Computed values

* cubic Rh2TiGa (space group #225): r2SCANh total magnetic moment per atom 0.0 μB per atom
* orthorhombic Li3Br2Cl (space group #36): r2SCAN+rVV10 total magnetic moment per atom 0.0 μB per atom
* monoclinic CaAl2Te4 (space group #15): r2SCAN+rVV10 total magnetic moment per atom 0.0 μB per atom
* BaMgTe2 (space group R-3m): r2SCAN+rVV10 total magnetic moment per atom 0.0 μB per atom
* trigonal La3BN (space group #156): r2SCAN+rVV10 (remark: the magnetic order is undecided) total magnetic moment per atom 0.0 μB per atom
* tetragonal PdAsH (space group #131): r2SCAN meta-GGA total magnetic moment per atom 0.0 μB per atom
* monoclinic K2PdBr2F2 (space group #8): r2SCAN meta-GGA total magnetic moment per atom 0.0 μB per atom
* KNa2 (space group P63/mmc): r2SCAN meta-GGA total magnetic moment per atom 0.0 μB per atom
* hexagonal BaCa3Te4 (space group #194): r2SCAN+rVV10 total magnetic moment per atom 0.0 μB per atom
* rhombohedral BaTeO3 (barium tellurite) (space group #160): DFT (PBE) total magnetic moment per atom 0.0 μB per atom
* Bi2ZnO3Cl2 (space group Pnma): r2SCAN+D4 total magnetic moment per atom 0.0 μB per atom
* monoclinic Li2CrF5 (space group #12): r2SCAN+U (remark: the magnetic order is undecided) total magnetic moment per atom 0.4 μB per atom
* tetragonal Cs2ZnSb4O8 (space group #81): r2SCAN meta-GGA total magnetic moment per atom 0.0 μB per atom
* trigonal C2H (space group #164): r2SCAN meta-GGA total magnetic moment per atom 0.0 μB per atom
* orthorhombic TaNF (space group #59): r2SCAN+rVV10 total magnetic moment per atom 0.0 μB per atom
* trigonal Li4Mg2Pt3Ge3 (space group #156): r2SCAN meta-GGA total magnetic moment per atom 0.0 μB per atom
* tetragonal MgTi2RuH4 (space group #123): DFT (PBEsol) total magnetic moment per atom 0.0 μB per atom
* cubic RbBaAs (space group #216): r2SCAN+rVV10 total magnetic moment per atom 0.0 μB per atom
* hexagonal Hf4Al3 (space group #191): r2SCAN+rVV10 total magnetic moment per atom 0.0 μB per atom
* TaO2(ClO2) (space group P21/m): r2SCAN+rVV10 total magnetic moment per atom 0.0 μB per atom
* Co2NiBe2B (space group P-3m1): r2SCAN meta-GGA total magnetic moment per atom 0.0 μB per atom
* tetragonal RaMgCl4 (space group #88): r2SCAN+rVV10 total magnetic moment per atom 0.0 μB per atom
* cubic Ac4Rh3 (space group #220): r2SCAN meta-GGA total magnetic moment per atom 0.0 μB per atom
* monoclinic Th4MoReC4 (space group #8): r2SCAN meta-GGA total magnetic moment per atom 0.0 μB per atom